Calculated properties

[PBEsol] α-cristobalite SiO2(101) with a single-silanol density of 4.9 nm⁻², band of the Si-O stretch of OH bonded to Hf and Si (one mode per cell) at the reacting site after the step O-HfBr3* + NH3 → O-HfBr2(NH2)* + HBr (earlier: HfBr4 binds at O-H and loses Br as HBr), 1.6 nm² supercell (remark: another conformer than in r2SCAN+rVV10; the product may have lower forms): mean bond distance of the stretching bonds = 1.682 Å